With r2SCAN+rVV10, we obtain for Ta_5 on clean β-Si3N4(0001) (adsorption only, no surface reaction) (remark: this method missed its lab check; an atom lies within the surface; rests on an intact structure that is metastable against reacting with the surface; the surface is metastable, as it has a lower form; the flat form isn't level) a heaped or upright form energy, taken relative to the flat-lying form of 1.51 eV.
Calculations on an O atom (of a hydroxyl; neighbours Ga at 1.84 Å (which has 4 O), Zn at 2.02 Å (5 O); H at 0.983 Å; 0.98 Å from the defect) at interstitial H (charge +1; as a hydroxyl; nearest metals Ga at 2.4 Å, Zn at 2.5 Å, In at 2.9 Å, Zn at 3.0 Å and Ga at 3.3 Å) in amorphous InGaZnO4 generated with a cooling rate of 3 K/ps with r2SCAN ΔSCF (remark: a learned potential made the glass; without the cell's charged background, about 0.2 eV higher per unit of positive charge) yield a core-electron binding energy shift ΔCEBE of O 1s from the O mean in the defect-free film of 1.78 eV.
With HSE06 ΔSCF on r2SCAN+rVV10 geometries, we obtain for an O atom (bonded to C, and to Zr of the surface) of intact adsorbed CoCp(CO)2 on hydroxyl-covered monoclinic ZrO2(-111) with a bridging OH density of 4.5 × 10¹⁴ cm⁻² (adsorption density 0.75 nm⁻²) (remark: not checked against measurements; less sure, as electrons probably drifted into a level that the hole pulls down) a core-level O 1s binding-energy shift (relative to O bonded to C in gaseous CoCp(CO)2) of -0.39 eV.
With r2SCAN-D4/SMD//B3LYP-D4, we obtain for cleavage of Si(OH)3-SiH2BH3⁻ at its Si-Si bond by OH⁻ in water, as a cluster model for boron-doped silicon (associative alternative to the lowest reaction path identified, at 1 M etchant with 3 more explicit waters) (remark: this method missed its lab check; continuum solvation is poor at so high a charge) a Gibbs free energy barrier at 25 °C (largest rise from the reactants or any preceding minimum) of 90.9 kJ/mol.
With DD-PBE0 on r2SCAN geometries, we obtain for an extra Co atom in amorphous TeO2 (mean over cells' lowest sites) (remark: not checked against measurements; a learned potential made the glass) a (2+/3+) charge transition level above the VBM of 0.90 eV and a (0/2+) charge transition level above the VBM of 2.53 eV.
Calculations on interstitial Br in W (space group Pm-3n) (most stable site, Br next to 5 W, Br taken from Br2 gas) with r2SCAN+rVV10 on rescaled r2SCAN geometries (remark: not checked against measurements) yield an energy of solution ΔE_sol (ZPE not included) of 9.07 eV and a ΔE_sol (with r2SCAN ZPE correction) of 9.12 eV.
With r2SCAN, we obtain for an O atom (neighbours Zn at 1.88 Å (which has 4 O), Zn at 1.95 Å (4 O), In at 2.14 Å (4 O); 2.34 Å from the defect) at an O vacancy with one H 2.6 Å away (charge -1; as H on metal; the missing O was bonded to 2 In and 2 Zn; the metals nearest to the vacant site are In at 1.6 Å, In at 1.9 Å, Zn at 2.6 Å, Zn at 2.7 Å and Zn at 2.9 Å) in amorphous In-Ga-Zn-O (In:Ga:Zn = 5:1:6) (remark: such values missed their lab check; a learned potential made the glass; it may ionize in a larger cell; metals trap two of the electrons, and in HSE06 such forms are almost never as stable as charge +1) a ¹⁷O NMR quadrupolar coupling parameter C_Q of 4.37 MHz and an asymmetry parameter of the nuclear quadrupole interaction of 0.32.
With r2SCAN, we obtain for gallium antimonide (space group F-43m) (under [221] uniaxial tensile stress) a dilatation at 1% applied strain in tension of 0.6 %, a dilatation at 2.5% applied strain in tension of 1.5 %, a dilatation at 5% applied strain in tension of 3.1 %, a dilatation at 7.5% applied strain in tension of 4.6 %, a dilatation at 10% applied strain in tension of 6.1 % and a dilatation at 12.5% applied strain in tension of 7.5 %.